DFT (r2SCAN) run on CaY3Rh4 (P4/mmm) finished: shortest Y–Rh distance = 2.92 Å, shortest Ca–Rh distance = 2.98 Å